| Compound | Space group | System | Functional | ¹⁷O hyperfine coupling (Axx + Ayy + Azz)/3 [MHz] | A_dip(¹⁷O) (A∥ = A_iso + 2A_dip) [MHz] | ¹⁷O CQ [MHz] | Voronoi spin population of the atom [electrons] |
|---|---|---|---|---|---|---|---|
| monoclinic HfO2 | P21/c | (Y(Hf) + Ta(Hf)) complex, charge +1, spin 1/2, about C1 symmetry, nucleus: O with 1 Ta at 1.90 Å, 1 Hf at 2.18 Å and 1 Y at 2.21 Å, 2.88 Å from the atom with the most spin | PBEsol on HSE06 geometries | -2.71 | -5.13 | -0.47 | 0.032 |